First-principles data

1. GeS2 (space group P6222): LDA calculated Eg 1.00 eV [observed: GeS2 (phase not stated): band gap 3.4 eV]